Calculated properties

HISS run on La4PS7 in P-4m2, No. 115 finished: volume = 22.4 Å³/atom